formula, space group, system, functional, remark, result
MnP-type PdSi, -, "(110) slab, 5.8 Å film", HSE, doubtful: it includes the strain energy of another functional's geometry, surface energy per unit area 1.41 J m-2
La2HFCl4, C2/m, -, HSE06+D3, -, density 3.814 g/cc; mean nearest-neighbour distance 2.627 angstrom; unit cell dimension a 27.20 angstrom; b-axis lattice constant 4.090 angstrom; c-axis length 7.128 angstrom; conventional unit-cell parameter β 105.1 degrees
Sr2CaMgCu4P4, C2/m, -, HSE, doubtful: it includes the strain energy of another functional's geometry, mixing enthalpy with respect to P-3m1 SrCaCu2P2 and P-3m1 SrMgCu2P2 19.96 meV/atom
ordered Al0.5Ga0.5SiO3, P31m, -, PBEsol+D3, -, calculated electronic band gap 4.32 eV
Y2BiO2, I4/mmm, "In substituting for Bi, 1 in 5", DFT-LDA, -, N(E) within ~0.4 eV of EF 0.229 states/eV per atom
RbPb2Br5, Fmmm, "Ga substituting for Pb, 1 in 8", GGA-PBEsol, -, total spin magnetic moment of the cell 1 μB; largest single-site spin moment (m_max) 0.305 μB
BeCdHgS3, P3m1, "(11-20) slab, 7.8 Å film", MACE-MPA-0 (machine-learned potential), -, surface energy per unit area 0.08 J m-2
HfPdGe, Pnma, -, GGA-PBEsol, -, atomic volume 16.4 Å3/atom